At the GGA-PBE level, the (10-10) surface of 1T-LiTiS2 (P-3m1) shows a work function Φ of 4.62 eV.
At the GGA-PBE level, Ir2 Re1(103) surface (#139) shows a work function Φ of 5.32 eV.